Simulation summary

crystal & system & theory & remark & net magnetic moment per dopant [μB] & site-projected magnetic moment of N [μB] & spin magnetic moment on the atoms coordinating N [μB] \\
\hline
N-doped 4H-SiC (P6₃mc, 1.56% of Si sites substituted, 7.6×10²⁰ cm⁻³) & dopants: neutral and periodic, site: quasi-cubic, neighbors: 4 C, lattice: undoped r2SCAN, site symmetry: m, SOC: off & HSE06 on r²SCAN geometries & not checked against measurements; another form is close in energy, and other methods may prefer it & 1 & 0.21 & 0.28 \\